formula	symmetry	theory	remark	net moment [μB/atom]
tetragonal TlPO4	I4_1/amd, No. 141	r²SCAN+rVV10	-	0.00
NbCoSn half-Heusler	-	r²SCAN	-	0.00
monoclinic Ti7Al4Bi2	P2_1/m, No. 11	r²SCAN	the magnetic order is undecided	0.00
SrAl2ThO6	Fm-3m	r²SCAN	-	0.00
orthorhombic TiMo2Ga2B4	Immm, No. 71	r²SCAN	-	0.00
SrTa2O6	P4/mmm	r²SCAN	-	0.00
rhombohedral TlLa3O5	R-3m, No. 166	r²SCAN	-	0.00
tetragonal CoZn3	I4/mmm, No. 139	r²SCAN+rVV10	-	0.26
trigonal In2Te	P-3m1, No. 164	r²SCAN+rVV10	-	0.00
beta-Li3N	P6_3/mmc, No. 194	HSE	-	0.00
trigonal Sc2IrTe6	P-3m1, No. 164	r²SCAN+rVV10	-	0.00
tetragonal Ta4Pt5Ge5	I-4, No. 82	r²SCAN	-	0.00